Simulation summary

compound; symmetry; theory; result
La3Ni4Sn2; C2/m; r²SCAN; "elastic stiffness constant C11 98.8 GPa; elastic stiffness constant C12 66.6 GPa; elastic stiffness constant C13 68.2 GPa; elastic stiffness constant C22 132 GPa; elastic stiffness constant C23 70.0 GPa; elastic stiffness constant C33 100 GPa"
hexagonal ZrNiAl; P6̄2c; r²SCAN; "elastic stiffness constant C11 245 GPa; elastic stiffness constant C12 74.3 GPa; elastic stiffness constant C13 126 GPa; elastic stiffness constant C33 191 GPa; elastic stiffness constant C44 104 GPa"
triclinic C₁₃H₁₄BN₃O; P1; r2SCAN+rVV10; "elastic stiffness constant C44 5.6 GPa; elastic stiffness constant C55 8.1 GPa; elastic stiffness constant C66 4.6 GPa; elastic stiffness constant C14 -1.6 GPa; elastic stiffness constant C15 -0.6 GPa; elastic stiffness constant C16 0.1 GPa"
monoclinic ZrPd₂Pt₈; C2/m; r²SCAN; "elastic stiffness constant C11 332 GPa; elastic stiffness constant C12 212 GPa; elastic stiffness constant C13 159 GPa; elastic stiffness constant C22 298 GPa; elastic stiffness constant C23 215 GPa; elastic stiffness constant C33 322 GPa"
orthorhombic V₂FeGe; Ama2; r²SCAN; "elastic stiffness constant C44 137 GPa; elastic stiffness constant C55 96.3 GPa; elastic stiffness constant C66 87.2 GPa"
monoclinic Ir₂O₅; C2/c; r²SCAN; "elastic stiffness constant C11 433 GPa; elastic stiffness constant C12 121 GPa; elastic stiffness constant C13 80.5 GPa; elastic stiffness constant C22 274 GPa; elastic stiffness constant C23 166 GPa; elastic stiffness constant C33 292 GPa"
Ca2Mg5Si8O22F2; C2/m; r²SCAN; "elastic stiffness constant C11 120 GPa; elastic stiffness constant C12 51.7 GPa; elastic stiffness constant C13 53.8 GPa; elastic stiffness constant C22 196 GPa; elastic stiffness constant C23 56.0 GPa; elastic stiffness constant C33 194 GPa"
orthorhombic TiVS₂; Pmma; r²SCAN; "elastic stiffness constant C11 209 GPa; elastic stiffness constant C12 83.9 GPa; elastic stiffness constant C13 77.7 GPa; elastic stiffness constant C22 164 GPa; elastic stiffness constant C23 39.2 GPa; elastic stiffness constant C33 127 GPa"
triclinic Gd₂Mo₄O₁₅; P1̄; r²SCAN; "elastic stiffness constant C24 2.4 GPa; elastic stiffness constant C25 -0.8 GPa; elastic stiffness constant C26 -7.9 GPa; elastic stiffness constant C34 1.9 GPa; elastic stiffness constant C35 -4.0 GPa; elastic stiffness constant C36 -1.2 GPa"
tetragonal CaNiCuAs₂; I4̄m2; r²SCAN; "elastic stiffness constant C11 169 GPa; elastic stiffness constant C12 43.6 GPa; elastic stiffness constant C13 63.6 GPa; elastic stiffness constant C33 125 GPa; elastic stiffness constant C44 44.7 GPa; elastic stiffness constant C66 24.5 GPa"
pseudo-hollandite TlCr₅S₈; -; r²SCAN; elastic stiffness constant C46 10.1 GPa
orthorhombic MnRuAs₂; Pmn2₁; r²SCAN; "elastic stiffness constant C11 177 GPa; elastic stiffness constant C12 109 GPa; elastic stiffness constant C13 63.3 GPa; elastic stiffness constant C22 199 GPa; elastic stiffness constant C23 97.8 GPa; elastic stiffness constant C33 171 GPa"